First-principles data

Q: What does r²SCAN+rVV10 give for the band of the Ir-F stretch of F bonded to Ir (one mode per cell) at the reacting site before the step F* + H* → HF (earlier: HF dissociates at a bond to H) on bare Ir(111) (1.0 nm² cell) (remark: not checked against measurements)?
A: The IR intensity per cell with the field normal to the surface is 19 km/mol.

Q: What does r²SCAN+rVV10 give for the band of the bend of OH bonded to two Hf (the 4th highest in wavenumber of 6 such; one mode per cell) at the reacting site after the step O-H* + TaCl5 → O-TaCl4* + HCl on hydroxylated monoclinic HfO2(-111), with 2.3 terminal OH and 2.3 bridging OH per nm² (1.3 nm² cell) (remark: not checked against measurements; the product may have lower forms)?
A: The IR intensity per cell with the field normal to the surface is 1.8 km/mol.

Task: estimate the DFT (PBEsol) result for the band of the twist of GeH2 bonded to two Ge (one mode per cell) at the reacting site after the step Ge2H6(g) → Ge2H5* + H* (at the two atoms of one dimer (bare Ge and bare Ge)) on silicon (001) (clean, 2x1 reconstruction) (computational cell 2.4 nm² in area) (remark: not checked against measurements; the product may have lower forms).
Answer: IR intensity per cell with the field normal to the surface 0.8 km/mol

Q: What does DFT (PBEsol) give for the band of the bend of SiH bonded to three Ru (the higher in wavenumber of 2 such; one mode per cell) at the reacting site after the step SiH3(NiPr2) → SiH3* + NiPr2* on clean (0001) surface of ruthenium (computational cell 1.0 nm² in area) (remark: not checked against measurements; the product may have lower forms)?
A: The IR intensity per cell with the field normal to the surface is 0.0 km/mol.

Q: What does r²SCAN+rVV10 give for the band of the rock of CH3 bonded to C (mixed with the skeletal bend at Mo bonded to four N; the 4th highest in wavenumber of 4 such; one mode per cell) at the reacting site after the step N-H* + Mo(NtBu)2(NMe2)2 → N-Mo(NtBu)2(NMe2)* + HNMe2 on β-Si3N4(0001) with 6.0 NH2 and 6.0 NH per nm² (1.5 nm² cell) (remark: not checked against measurements; the product may have lower forms; less sure, as it couples to atoms that were held)?
A: The IR intensity per cell with the field normal to the surface is 0.0 km/mol.

Task: estimate the r²SCAN+rVV10 result for the band of the rock of CH3 bonded to N (mixed with the antisymmetric deformation of CH3 bonded to N; Si-N stretch of N bonded to two C and Si; the highest in wavenumber of 4 such; one mode per cell) at the reacting site after the step Hf-O-H* + SiH(NMe2)3 → Hf-O-SiH(NMe2)2* + HNMe2 (earlier: HfCl4 binds at O-H and loses Cl as HCl, then H2O replaces the grafted group's Cl with OH, releasing HCl (three times)) on alpha-cristobalite SiO<sub>2</sub> (101) surface carrying 4.9 × 10¹⁴ single silanols/cm² (computational cell 1.6 nm² in area) (remark: not checked against measurements; the product may have lower forms).
Answer: IR intensity per cell with the field normal to the surface 1.0 km/mol

Q: What does DFT (PBEsol) give for the band of the wag of NH2 bonded to Ga (mixed with the rock of NH2 bonded to Ga; the higher in wavenumber of 2 such; one mode per cell) at the reacting site after the step N-H* + HfCl4 → N-HfCl3* + HCl on GaN(10-10) surface with each top-layer Ga capped by one NH<sub>2</sub> and each top-layer N by one H (computational cell 1.0 nm² in area) (remark: not checked against measurements; the product may have lower forms; rough, from few k-points)?
A: The absolute IR intensity A per cell (E ∥ surface, both directions summed) is 75 km/mol.

Q: What does r²SCAN+rVV10 give for the band of the Si-N stretch of NH bonded to C and Si (mixed with the rock of SiH2 bonded to N and O; one mode per cell) at the reacting site before the step O-H* + O-SiH2(NHtBu)* → (O)2SiH2* + tBuNH2 (earlier: SiH2(NHtBu)2 binds at O-H and loses NHtBu as tBuNH2) on OH-terminated amorphous InGaZnO<sub>4</sub> (6.9 OH nm⁻²) (computational cell 1.2 nm² in area) (remark: not checked against measurements; one small patch, and a learned potential made the glass)?
A: The IR intensity per cell with the field normal to the surface is 1.4 km/mol.

Task: estimate the rev-vdW-DF2 result for the band of the antisymmetric Si-H stretch of SiH2 bonded to two Si (one mode per cell) at the reacting site after the step Si2H6(g) → Si2H5* + H* (at the two atoms of one dimer (bare Si and bare Si)) on clean Si<sub>0.25</sub>Ge<sub>0.75</sub>(001) with the 2×1 reconstruction (computational cell 2.5 nm² in area) (remark: not checked against measurements; the product may have lower forms).
Answer: IR intensity per cell with the field normal to the surface 0.1 km/mol

Task: estimate the r²SCAN+rVV10 result for the band of the bend of OH bonded to Al and Hf (the lower in wavenumber of 2 such; one mode per cell) at the reacting site after the step O-H* + HfCl4 → O-HfCl3* + HCl on AlN(10-10) surface with each top-layer Al capped by one OH and each top-layer N by one H (computational cell 0.9 nm² in area) (remark: not checked against measurements; the product may have lower forms; less sure, as it couples to atoms that were held).
Answer: IR intensity per cell with the field normal to the surface 0.0 km/mol

Task: estimate the rev-vdW-DF2 result for the band of the N-C stretch of CH2 bonded to C and N (mixed with the C-C stretch of CH3 bonded to C; the lower in wavenumber of 2 such; one mode per cell) at the reacting site after the step Si-H* + Hf(NEtMe)4 → Si-Hf(NEtMe)3* + HNEtMe on dimerized 2×1 (100) surface of Si<sub>0.5</sub>Ge<sub>0.5</sub> with one hydrogen atom chemisorbed on each dimer atom (computational cell 1.2 nm² in area) (remark: not checked against measurements; one random arrangement of the alloy; the product may have lower forms).
Answer: IR intensity per cell with the field normal to the surface 0.7 km/mol

Q: What does DFT (PBEsol) give for the band of the Si-H stretch of SiH bonded to three C (the higher in wavenumber of 2 such; 2 modes per cell) beside the reacting site before the step SiH4(g) → SiH3* + H* (at two bonded surface atoms (bare Si and bare C)) on 4H-SiC(11-20) surface with all other sites capped by H (computational cell 1.1 nm² in area) (remark: not checked against measurements)?
A: The IR intensity per cell with the field normal to the surface is 35 km/mol.

Task: estimate the DFT (PBEsol) result for the band of the S-H stretch of weakly hydrogen-bonded SH bonded to Ge (2 modes per cell) at the reacting site before the step S-H* + MoO2Cl2 → S-MoO2Cl* + HCl on SH/H-terminated Ge(100)-(2×1) (one of each per dimer, all SH on the same side of the dimer row) (computational cell 1.3 nm² in area) (remark: not checked against measurements; rough, from few k-points).
Answer: absolute IR intensity A per cell (E ∥ surface, both directions summed) 430 km/mol

Task: estimate the r²SCAN+rVV10 result for the band of the C-H stretch of CH3 bonded to N (the higher in wavenumber of 2 such; one mode per cell) at the reacting site after the step SiMe3(NMe2) → SiMe3* + NMe2* on Mo(110)-(2×1)-O with O in threefold hollows at half-monolayer coverage (computational cell 1.1 nm² in area) (remark: not checked against measurements; the product may have lower forms).
Answer: IR intensity per cell with the field normal to the surface 12 km/mol

Task: estimate the r²SCAN+rVV10 result for the band of the skeletal bend at C bonded to three C and Ru (mixed with the rock of CH3 bonded to C; the highest in wavenumber of 3 such; one mode per cell) at the reacting site after the step Ru(dmbd)(CO)3 → Ru(dmbd)(CO)2* + CO* (dmbd = 2,3-dimethylbutadiene) on clean (110) surface of tungsten (computational cell 1.1 nm² in area) (remark: not checked against measurements; the product may have lower forms).
Answer: IR intensity per cell with the field normal to the surface 0.1 km/mol

Q: What does rev-vdW-DF2 give for the band of the skeletal bend at C bonded to O and Ru (mixed with the skeletal bend at Ru bonded to six C and O; the lower in wavenumber of 2 such; one mode per cell) at the reacting site after the step Ru(chd)(CO)3 → Ru(chd)(CO)2* + CO (chd = 1,3-cyclohexadiene) on hydroxylated α-Al2O3(0001), with 15.3 bridging OH per nm² (1.4 nm² cell) (remark: not checked against measurements; the product may have lower forms; less sure, as it couples to atoms that were held)?
A: The IR intensity per cell with the field normal to the surface is 0.2 km/mol.